Calculations on a (11-20) slab of MgTlO6I in P312, #149 (5.2 Å thin film) with SevenNet-0 (machine-learned potential) yield a surface energy per unit area of 0.8 J m-2. Calculations on Pt5S4 in P2_1/c, #14 with r²SCAN yield a mean interatomic distance between sulfur and its 4 nearest neighbouring atoms of 2.399 angstrom.